Simulation summary

At the B2GP-PLYP-D3(BJ)//ωB97X-D3(BJ) level, the gas-phase ion-pair formation e⁻ + ZrCl2(NMe2) → ZrCl2⁻ + NMe2⁺ (rearranged) + e⁻ (remark: not checked against measurements) shows a thermodynamic threshold energy at 0 K of 8.50 eV.

At the LAK on r²SCAN geometries level, an O atom (bonded to 3 In and 1 Zn; 2.02 Å from the defect) at an O vacancy holding two H (charge +2; as one H on metal and a hydroxyl; the missing O was bonded to 3 In; nearest metals In at 2.1 Å, In at 2.1 Å, In at 2.2 Å, In at 3.0 Å and In at 3.5 Å) in a-In–Ga–Zn–O with cation ratio In:Ga:Zn = 4:1:1 (remark: such values missed their lab check; a learned potential made the glass; the structure isn't a minimum in HSE06; the sign means little, as η is near 1) shows a ¹⁷O QCC (C_Q) of 1.82 MHz.

At the r²SCAN ΔSCF on r²SCAN+rVV10 geometries level, an F atom (in FN; bonded to N) of reacted NF3 (split into FN (on As and Ga) and 2 × F (on Ga)) on bare GaAs(110) (coverage 0.74 per nm²) (remark: its lab check passed, but had no case like this; other products may be lower; less sure, as electrons probably drifted into a level that the hole pulls down) shows an EB(F 1s) (adsorbate-free surface E_vac = 0, calibrated to one experimental line) of 690.01 eV.

According to binary-encounter-Bethe (BEB) theory on Hartree-Fock orbitals with an ωB97M-V threshold, gaseous InH2(NHMe) (name: dihydrido(methylamido)indium) (remark: this method missed its lab check) has a σ_max (total electron-impact ionization) of 10.3 Å².

According to r2SCAN, Mo2C in Pbcn (ζ-Fe2N-type structure, axes a < c < b, in tension along [100], other stresses relaxed) has a transverse strain ε⊥ orthogonal to [010] and the load under an applied tensile strain of 13.8% of -3.7 %, a transverse strain ε⊥ orthogonal to [010] and the load under an applied tensile strain of 15% of -3.3 %, a transverse strain ε⊥ orthogonal to [010] and the load under an applied tensile strain of 15.3% of -2.5 %, a transverse strain ε⊥ orthogonal to [010] and the load under an applied tensile strain of 15.6% of -2.0 %, a transverse strain ε⊥ orthogonal to [010] and the load under an applied tensile strain of 16.2% of -1.9 % and a transverse strain ε⊥ orthogonal to [010] and the load under an applied tensile strain of 17.5% of -1.8 %.

According to r²SCAN+rVV10 on rescaled r²SCAN geometries, fluorine trapped by the carbon vacancy in AlCTi2 in P6_3/mmc, No. 194 (remark: not checked against measurements) has a common logarithm of the vacancy content per matrix atom that puts half of the F in F–vacancy complexes at 100 °C of -19.6, a common logarithm of the vacancy content per matrix atom that puts half of the F in F–vacancy complexes at 400 °C of -10.9 and a common logarithm of the vacancy content per matrix atom that puts half of the F in F–vacancy complexes at 800 °C of -6.8.

At the HSE06 on r²SCAN geometries level, an O atom (bonded to 4 In; 3.21 Å from the defect) at an O vacancy (charge 0; the missing O was bonded to 4 In; nearest metals In at 1.7 Å, In at 2.2 Å, In at 2.4 Å, In at 2.8 Å and In at 3.3 Å) in amorphous In-Ga mixed oxide with a molar In-to-Ga ratio of 3:1 (remark: such values missed their lab check; a learned potential made the glass; it may ionize in a larger cell) shows a ¹⁷O QCC (C_Q) of 2.78 MHz.

According to HSE06 on r²SCAN geometries, an In atom (bonded to 6 O; 2.94 Å from the defect) at interstitial H (charge -1; as H on metal; nearest metals In at 1.8 Å, Zn at 1.9 Å, In at 2.8 Å, Zn at 2.9 Å and In at 2.9 Å) in amorphous In-Zn mixed oxide with a molar In-to-Zn ratio of 5:1 (remark: such values missed their lab check, which had only other elements; a learned potential made the glass; usually not the lowest form at this charge) has a ¹¹⁵In NQCC (C_Q) of 211 MHz.

At the HSE06 level, vacant Ga site near the interface of pseudomorphic Al0.5Ga0.5N on GaN(0001) (3.6 Å into the GaN from interface 1 (Ga-face (0001) GaN against Al0.5Ga0.5N), site bonded to 4 N) (remark: one site in one model; this method missed its lab check) shows an ε_vert(0→-1) − E_VBM(GaN) of 1.84 eV, a reorganisation energy released in charge state -1 after vertical charge transition from 0 of 0.45 eV, an ε_vert(-1→0) − E_VBM(GaN) of 0.90 eV, a reorganisation energy released in charge state 0 after vertical charge transition from -1 of 0.49 eV and a ΔQ = (Σ mi ΔR_i²)^½ between charge states 0 and -1 of 1.7 amu^½ Å.

At the r²SCAN + T-matrix and Boltzmann transport level, a Na-on-Ga substitution in wurtzite GaN (q = +1, 3 unpaired e⁻, directional avg., excl. free-carrier scattering) (remark: this method missed its lab check on dopants that give free carriers; the defect's scattering is probably a little low; leaves out scattering by the defect's spin or reorientation; the change in the bonds probably reaches beyond the atoms calculated; sensitive to a small gap between the defect's levels) shows a kL (300 K, defect conc. 1e17 cm⁻³) of 240 W/(m·K), a phonon thermal conductivity at room temperature and a defect density of 1 × 10¹⁸ cm⁻³ of 233 W/(m·K), a lattice thermal conductivity at room temperature for a defect concentration of 1 × 10¹⁹ cm⁻³ of 188 W/(m·K) and a phononic thermal conductivity at room temperature with 1 × 10²⁰ defects per cubic centimeter of 84.0 W/(m·K).

At the r²SCAN+rVV10 level, a C atom (bonded to H, 2 C and Hf, and to Mo of the surface) of intact adsorbed HfCp(NMe2)3 on bare Mo(110) (coverage 0.89 per nm²) (remark: partly dissociated, with a bond stretched by over 18%) shows an interatomic distance between bonded C and H atoms of 1.09 angstrom, a min. C-C bond distance of 1.48 angstrom, a maximum C–C bond length of 1.49 angstrom, an interatomic distance between bonded C and Hf atoms of 2.88 angstrom, a C–Mo bond length to the surface of 2.15 angstrom and a perpendicular height above the outermost heavy atom of the adsorbate-free substrate of 2.4 angstrom.

At the HSE06 level, the H interstitial in c-BN (μ_tot(q = 0) = 1 μB, μ_tot(q = -1) = 0 μB, q = -1 in a metastable atomic configuration) (remark: such barriers missed their lab check, and real ones can be far lower) shows an electron capture barrier Eb (classical, CCD, initial charge state q = 0) of 0.04 eV and a Marcus barrier height for electron trapping at the defect with charge 0 of 0.04 eV.

According to rev-vdW-DF2 on r²SCAN+rVV10 geometries, the reaction Ge-S + H2S → Ge-SH + H-S of one molecule with one Ge-S bond in amorphous GeS2 (at one 2.21 Å bond picked as typical, with the attacked Ge bonded to 4 S, and the leaving S to 2 Ge at an angle of 98° to the bond) (remark: the same calculation in r2SCAN+rVV10 missed its lab check on reaction energies; a learned potential made the glass) has an E(product) − E(empty glass) − E(free molecule) of 0.58 eV.

According to HSE06 on r²SCAN geometries, a Zn atom (bonded to 4 O; 3.88 Å from the defect) at interstitial H (charge -1; as H on metal; nearest metals Zn at 1.6 Å, In at 2.0 Å, In at 2.7 Å, Zn at 2.7 Å and Zn at 2.8 Å) in amorphous In-Zn mixed oxide with a molar In-to-Zn ratio of 1:1 (remark: such values missed their lab check; a learned potential made the glass; usually not the lowest form at this charge; includes a lasting rearrangement of the glass) has a ⁶⁷Zn C_Q of 26.8 MHz.

At the r²SCAN+rVV10//rev-vdW-DF2 level, *CH3C(CH2)OH → *CH3C(CH)OH + *H over Ir(100) (remark: the same calculation in rev-vdW-DF2 missed its lab check) shows an activation energy from the adsorbed reactant of 0.27 eV and a transition-state level on the energy profile, with the gas-phase reactant as zero of -1.88 eV.

According to r²SCAN+rVV10 on rescaled rev-vdW-DF2 geometries, one Mg atom in Ru(10-11) (substitutional site, top surface layer) (remark: the same calculation in rev-vdW-DF2 missed its lab check on pure metals) has a substitution energy of Mg for Ru relative to bulk Mg and bulk Ru of -1.14 eV and a segregation energy ΔE_seg referenced to a like site 4.4 Å beneath the surface (negative values favour this site) of -1.79 eV.

At the optB88-vdW//rev-vdW-DF2 level, the transfer of one chlorine atom from Si2Cl6* to the surface, leaving SiCl2SiCl3*, on CoSi(100) (Co/Si-terminated, 3.4 preadsorbed CO/nm²) (surface cell area 1.17 nm²) (remark: the same calculation in rev-vdW-DF2 missed its lab check on clean surfaces' barriers) shows an activation energy from the adsorbed reactant of 0.08 eV and a TS energy shift, covered minus clean surface, gas-referenced of 0.53 eV.

According to r²SCAN+rVV10, a surface O atom (bonded to H and Al, and to Mo of the adsorbate; donating an H bond to O; level with the adsorbate-free surface's top heavy atom; one of 2 alike) beside intact adsorbed MoO2Cl2 on AlN(10-10) with one OH on each surface Al atom and one H on each surface N atom (surface coverage 1.08 nm⁻²) (remark: the surface is metastable, as it has a lower form) has an interatomic distance between bonded O and H atoms of 0.98 angstrom, an interatomic distance between bonded O and Al atoms of 1.76 angstrom, an O–Mo bond length to the adsorbate of 2.32 angstrom and a H···O hydrogen-bond length (as donor) of 2.02 angstrom.

At the HSE06 ΔSCF on r²SCAN+rVV10 geometries level, a surface F atom (bonded to Hf; 0.5 Å below the adsorbate-free surface's top heavy atom; one of 2 alike) beside intact adsorbed CoCp(CO)2 on F-terminated m-HfO2(-111) (18.3 F nm⁻²) (surface coverage 0.76 nm⁻²) (remark: its lab check passed, but had no case like this; the surface is metastable, as it has a lower form; a bond of the surface opens; less sure, as electrons probably drifted into a level that the hole pulls down) shows an EB(F 1s) (adsorbate-free surface E_vac = 0, calibrated to one experimental line) of 691.14 eV.

At the r2SCAN level, a Zn atom (bonded to 4 O; 2.38 Å from the defect) at interstitial H (charge -1; as a hydroxyl; nearest metals Zn at 2.4 Å, Zn at 2.4 Å, In at 2.6 Å, In at 2.7 Å and Ga at 3.1 Å) in a-In–Ga–Zn–O with cation ratio In:Ga:Zn = 5:1:6 (remark: not checked against measurements; a learned potential made the glass; it may ionize in a larger cell; metals trap two of the electrons, and in HSE06 such forms are almost never as stable as charge +1; without the cell's charged background, about 0.2 eV higher per unit of positive charge; with the core hole its sign may differ) shows an initial-state zinc 1s core-electron binding energy minus its mean value in the film without defects of 0.08 eV and an initial-state Zn 1s core-level binding energy shift relative to the same atom in the defect-free structure of 0.12 eV.

According to HSE06 on r²SCAN geometries (VASP), interstitial Li at the coherent twin boundary on (111) in BAs in F-43m (a rotation twin, charge +1) (remark: not checked against measurements; uncertain by about 0.005 eV from the potential step across the fault) has a minimum segregation energy over sites in the planar fault, for the side of the polar fault on which the defect has the lower energy, negative if bound to the fault of 0.019 eV and a dopant segregation energy at the most favorable site near the fault, taken from the side of the polar fault with the lower dopant energy, negative values meaning segregation is favored of -0.002 eV.

At the PBEsol on r²SCAN+rVV10 geometries level, a ferroelectric o-phase (Pca21) Hf0.5Zr0.5O2 (111) layer between two grounded Ru (0001) contacts (6 cation planes thick, ordered alloy, hcp Ru strained to fit the film, abrupt single-domain model, polarization counted from cubic fluorite, with Sc in place of all the outermost cations and 1/2 O removed for each outermost cation at its top interface, polarized toward the top interface) (remark: not checked against measurements) shows a change in the top electron barrier on going from the stoichiometric to the off-stoichiometric interface of 0.12 eV.

At the DD-RSH-CAM level, the Mn interstitial in CuAu-ordered AlAs2Ga in P-4m2, No. 115 (alloy with ordered site occupancies) (remark: a lower state may be missing; a less sure level; may be too deep; less sure for a partly filled d or f shell; this method missed its lab check) shows a trap level Et − Ev (1+/0) of 1.97 eV and a trap depth Ec − Et (1+/0) of 0.05 eV.

At the rev-vdW-DF2//r²SCAN+rVV10 level, the reaction ZnEt2 → ZnEt* + Et* (dissociative adsorption) on monolayer MoS2, with one top S in 16 missing (1.40 nm² surface cell) (remark: r2SCAN+rVV10 missed its lab check on barriers) shows an activation energy from the adsorbed state of 1.18 eV, an ETS relative to separated reactants of 0.64 eV and an overall kinetic barrier (largest cumulative energy climb between any state and a later one) of 1.19 eV.

At the r²SCAN ΔSCF on r²SCAN+rVV10 geometries level, a C atom (in C5HF6O2; bonded to 3 F and C; one of 2 alike) of reacted hexafluoroacetylacetone (enol) (split into C5HF6O2 (on Mg) and H (on O)) on bare MgO(100) (coverage 0.71 per nm²) (remark: not checked against measurements; other products may be lower; less sure, as electrons probably drifted into a level that the hole pulls down) shows a core-level C 1s binding-energy shift relative to C bonded to 3 F and C in gaseous Hhfac, a mean over 2 such atoms of -1.75 eV and a final-state (screening) part of the C 1s shift (relative to C bonded to 3 F and C in gaseous Hhfac, a mean over 2 such atoms) of -1.13 eV.

At the HSE06 on r²SCAN geometries level, a Zn atom (bonded to 4 O; 3.38 Å from the defect) at an O vacancy holding one H (charge -1; as H on metal; the missing O was bonded to 2 In and 2 Ga; nearest metals In at 1.6 Å, In at 2.1 Å, Ga at 2.2 Å, Ga at 2.3 Å and Zn at 3.4 Å) in amorphous In-Ga-Zn oxide (In:Ga:Zn = 2:3:1) (remark: such values missed their lab check; a learned potential made the glass; metals trap two of the electrons, and in HSE06 such forms are almost never as stable as charge +1) shows a ⁶⁷Zn C_Q of 25.5 MHz.

According to DD-PBE0 on HSE06 geometries, a Si-on-C antisite defect paired with a Sc-on-Si substitution in 4H-CSi (4H polytype, charge 0, spin 1/2, on the quasi-cubic site of C and the quasi-cubic site of Si, about C3v symmetry, nucleus: C with 4 Si at 1.87 to 1.90 Å, 3.22 Å from the atom with the most spin, mean of 3 alike) has a ¹³C Fermi contact term a of 11.7 MHz, an axial component b of the carbon-13 hyperfine tensor (A∥ = a + 2b) of 3.47 MHz and a net spin within the atom's Voronoi cell of 0.033 electrons.

According to harmonic transition-state theory on rev-vdW-DF2, the reaction Hf(NH3)Cp2Cl* → HfCp2Cl* + NH3* on Hf/N-terminated HfN(100) (remark: this method missed its lab check on barriers) has a log10 of the forward rate constant in s⁻¹ at 200 °C of 7.7, a log10 of the forward rate constant in s⁻¹ at 300 °C of 8.7, a log10 of the forward rate constant in s⁻¹ at 400 °C of 9.4 and a log10 of the reverse reaction rate per site in s⁻¹ at unit coverages and 300 °C of -5.5.

According to PBEsol ΔSCF on r²SCAN+rVV10 geometries, an S atom (bonded to Si and Ge of the surface) of adsorbed atomic S on H-terminated Si0.5Ge0.5(100)-(2×1) (one H per dimer atom) (surface coverage 0.82 nm⁻²) (remark: its lab check passed, but had no case like this; one random arrangement of the alloy; a bond of the surface opens) has an EB(S 2p3/2) (adsorbate-free surface E_vac = 0, calibrated to one experimental line) of 166.36 eV.

At the r2SCAN level, interstitial O near the interface of Al2O3 on cation-terminated In0.5Ga0.5As(001) (0.7 Å into the In0.5Ga0.5As from interface 2, the lower cation-terminated (001) face of In0.5Ga0.5As against Al2O3, bonded to 1 As + 1 In at charge +2, bonded to 1 Al + 1 Ga + 1 In at charge -2) (remark: one site in one model; one charge is only metastable; the same calculation in HSE06 missed its lab check) shows a (+1/0) charge transition level above the VBM of In0.5Ga0.5As of -0.56 eV.

At the HSE06 level, V_Ga–2H near the a-Al2O3/a-InGaZnO4 interface (2.2 Å into the a-InGaZnO4 from interface 1) (remark: one site in one model) shows a total spin moment in charge state 0 of 1 Bohr magnetons and a largest atomic Hirshfeld spin population, on O, charge state 0 of 0.56 Bohr magnetons.

At the optB88-vdW//rev-vdW-DF2 level, BH2 adsorbed on Rh(211) precovered with 1.7 hfac per nm² (1.78 nm² cell, hfac: hexafluoroacetylacetonate) (remark: the same calculation in rev-vdW-DF2 missed its lab check on clean surfaces; the layer has a lower arrangement that the search missed; the search may have missed a lower arrangement of the layer; the clean surface's cell may differ in width) shows a ΔE_ads relative to the clean surface (positive = weaker adsorption) of 0.08 eV.